Computed values

We ran r2SCAN+rVV10 on a ZnSnAs$_2$ (110)/BaMg$_2$Sb$_2$ (0001) stack and found that its work of separation is 0.731 J/m², its shortest distance across is 2.54 Å and its interface dipole is 0.829 eV.

We ran r2SCAN+rVV10 on a Cu (111)/trigonal La$_2$O$_3$ (0001) stack and found that its shortest distance across is 2.15 Å and its interface dipole is 1.85 eV.

We ran r2SCAN+rVV10 on a tetragonal BaTiO$_3$ (100)/Pb$_2$ZrTiO$_6$ (110) [perovskite (100)] stack and found that its work of separation is 2.59 J/m², its shortest distance across is 1.98 Å and its interface dipole is -2.46 eV.

We ran r2SCAN+rVV10 with HSE06 band edges on CdTe (110) with a Mg (0001) overlayer (remark: this method failed a lab check: a barrier's change between two metals on one substrate) and found that its electron barrier is 0.115 eV and its hole barrier is 1.18 eV. Experimentally, Mg on CdTe has a Schottky barrier for electrons of 0.4 eV (low-resistivity n-type).

We ran r2SCAN meta-GGA on Cu$_2$AlBSe$_4$ (I$\bar{4}$) and found that its electronic permittivity by r2SCAN is 7.82.

When Pm-3m ScPt3(100) on P-3m1 CaZn2P2(10-11) is calculated with r2SCAN+rVV10, the shortest distance across is 2.46 Å and the interface dipole is 1.48 eV.

We ran r2SCAN+rVV10 on a Nb$_5$Se$_4$ (100)/Cs (110) stack and found that its work of separation is 0.468 J/m², its shortest distance across is 3.40 Å and its contact potential is 1.91 eV.

We ran HSE06 + spin-orbit coupling on Al0.5Ga0.5P/Al0.9375Ga0.0625P on GaP(110) and found that its electron barrier from the first layer into the second is -0.264 eV, its hole barrier from the first layer into the second is 0.255 eV, its calculated first layer's gap is 2.20 eV and its calculated second layer's gap is 2.19 eV.

When MnTe (10$\bar{1}$0) with an In (110) overlayer is calculated with r2SCAN+rVV10 with HSE06 band edges (remark: this method failed a lab check: a barrier's change between two metals on one substrate), the electron barrier is 0.609 eV and the hole barrier is 0.456 eV.

When Ga$_2$Se$_3$ (010) covered by BaS (100) is calculated with r2SCAN+rVV10 with HSE06 band edges, the valence offset (film less substrate) is -0.948 eV and the conduction offset (film less substrate) is 0.0614 eV.

When an Au$_3$Zr/amorphous ZrO$_2$ gate stack is calculated with r2SCAN with HSE06 band edges (remark: a learned potential made the glass; doubtful), the hole barrier is 3.90 eV.

We ran r2SCAN+rVV10 with HSE06 band edges on HfS$_2$ (0001) covered by cubic HfO$_2$ (111) and found that its valence offset (film less substrate) is -0.230 eV and its conduction offset (film less substrate) is 3.36 eV.